DFT results

ordered Si₀.₅Ge₂.₅N₄ in I-4 by revTPSS (remark: doubtful: it includes the strain energy of another functional's geometry) => energy of mixing from Si3N4 and Ge3N4 in the I-43d structure 3.129 meV/atom